Calculated properties

A (101) slab of tetragonal Tl2MnCl2Br4 (space group I4/mmm, No. 139) (thickness t = 17.1 Å) was studied in r²SCAN, where its ionization potential equals 6.8 eV. Within HSE12, a (100) slab of orthorhombic RbCa2Cl5 (space group Immm, No. 71) (thickness t = 10.5 Å) is found to have an ionization potential of 7.4 eV. A sheet of LiAlP2S6 was studied in GGA-PBEsol, where its ionization potential equals 6.5 eV. A (11-20) slab of trigonal PbSn2S3 (space group P-3m1, No. 164) (thickness t = 4.1 Å) was studied in TASK, where its ionization potential equals 5.0 eV. A (010) slab of orthorhombic SrAu2SnSe4 (space group I222, No. 23) (thickness t = 19.7 Å) was studied in HSE, where its ionization potential equals 5.8 eV. A (100) slab of monoclinic Ca3N2 (space group C2/m, No. 12) (thickness t = 12.1 Å) was studied in EV93, where its ionization potential equals 2.2 eV. Within r²SCAN, a (010) slab of monoclinic Mg2Cd2S3Se (space group Cm, No. 8) (thickness t = 4.1 Å) is found to have an ionization potential of 6.5 eV. Within BLYP+D3, a (100) slab of tetragonal BaAl2Te4 (space group P4/nbm, No. 125) (thickness t = 16.9 Å) is found to have an ionization potential of 5.1 eV. A (010) slab of monoclinic NaAuSe2 (space group P2_1/c, No. 14) (thickness t = 16.7 Å) was studied in HISS, where its ionization potential equals 5.7 eV. A (11-20) slab of hexagonal SrAuP (space group P-6m2, No. 187) (thickness t = 4.3 Å) was studied in MS1, where its ionization potential equals 3.1 eV. A (100) slab of tetragonal Be2SnGeP4 (space group I-4, No. 82) (thickness t = 5.3 Å) was studied in LDA (remark: doubtful: the cells may differ in a second way, such as a distortion that only some of them made, so their differences needn't come from the stated change), where its ionization potential equals 4.8 eV. A neutral I vacancy in a sheet of CoTeI (36-atom cell) was studied in GGA-PBEsol (remark: doubtful), where its ionization potential equals 4.5 eV. A (100) slab of orthorhombic BeSiN2 (space group Pna2_1, No. 33) (thickness t = 12.4 Å) was studied in LDA, where its ionization potential equals 6.1 eV. Within HSEsol+SOC, the (100) surface of MgCdZnTe3 (space group Imm2) (8.9 Å film) is found to have an ionization potential of 5.8 eV. A (001) slab of monoclinic CaLaAgSe3 (space group P2_1/m, No. 11) (thickness t = 17.9 Å) was studied in HSE, where its ionization potential equals 5.5 eV. The (100) surface of CdZn3O4 (space group I-42m) (11.7 Å film) was studied in AM05, where its ionization potential equals 6.1 eV. Within GGA-PBEsol, a (001) slab of monoclinic SrV2O6 (space group C2/c, No. 15) (thickness t = 11.2 Å) is found to have an ionization potential of 6.6 eV. Within GGA-PBEsol, a (11-20) slab of trigonal InBP2 (space group P3m1, No. 156) (thickness t = 3.6 Å) is found to have an ionization potential of 5.3 eV. Within r²SCAN+rVV10, a (001) slab of orthorhombic LuScO3 (space group Pnma, No. 62) (thickness t = 10.6 Å) is found to have an ionization potential of 6.0 eV. The (11-20) surface of KNaPH (space group P3m1) (12.4 Å film) was studied in LDA, where its ionization potential equals 2.9 eV. A (010) slab of double perovskite Sr2YSbO6 (thickness t = 5.9 Å) was studied in r²SCAN, where its ionization potential equals 5.1 eV. Within GGA-PBEsol, a (10-11) film of ZrGe2O6 (approximately 12 Å thick, indexed in the ordered unit cell, with S on the outermost O sites) is found to have an ionization potential of 6.4 eV. A (010) slab of orthorhombic MgHg2Te3 (space group Imm2, No. 44) (thickness t = 13.8 Å) was studied in HSE, where its ionization potential equals 5.7 eV. A (100) slab of tetragonal Cs2TlCl5 (space group I4mm, No. 107) (thickness t = 11.6 Å) was studied in r²SCAN, where its ionization potential equals 7.5 eV.